Simulation summary

According to PBEsol, Cd(Ag) in AgGa2PtSr (Cmme) (1/6 substitution) has a substitutional energy of -0.05 eV.
At the r2SCAN+D3(BJ) level, P(Si) (site 3 of 6) in ordered Sn0.3Ge0.1Si0.6 (Cm) (1/18 substitution) shows a substitutional energy of 0.46 eV.
At the r2SCAN+rVV10 level, Cd(In) in indium niobate (C2/m) (1/6 substitution) (remark: doubtful: it includes the strain energy of another functional's geometry) shows a substitutional energy of 3.49 eV.
According to HSE06, Ba(Eu) in EuInPt4 (F-43m) (1/4 substitution) has a substitutional energy of 0.78 eV.
According to PBEsol, I(Te) (next to 3 Mg and 1 Zn) in MgSeTe2Zn2 (P3m1) (1/18 substitution) has a substitutional energy of 0.24 eV.
At the PBEsol level, Ir(W) in hexagonal tungsten disilicide (P6222) (1/9 substitution) shows a substitutional energy of 1.57 eV.
At the PBEsol level, Al(Si) in Ag4Si (Cc) (1/6 substitution) shows a substitutional energy of 0.04 eV.
According to r2SCAN+D3(BJ)-ATM, C(N) in B5N4P (I-4) (1/16 substitution) has a substitutional energy of 3.23 eV.
According to vdW-DF-cx, Ga substituting for Sc in ScSCl (Pmmn) (1 in 8) (remark: doubtful: it includes the strain energy of another functional's geometry) has a substitutional energy of 4.34 eV.
At the optPBE-vdW level, Sc(Ti) in Mg2Pd9Ti (P4/mmm) (1/4 substitution) shows a substitutional energy of -0.67 eV.
At the PBEsol level, N(O) (2-fold site) in Ba5O14V5 (P-3m1) (1/14 substitution) (remark: doubtful) shows a substitutional energy of 2.81 eV.
At the r2SCAN+D3(BJ)-ATM level, Ti(Sc) (next to 6 Cl) in BCl12Sc7 (R-3) (1/14 substitution) (remark: doubtful: the cells may be in different spin or electronic states, so their differences needn't come from the stated change) shows a substitutional energy of 1.05 eV.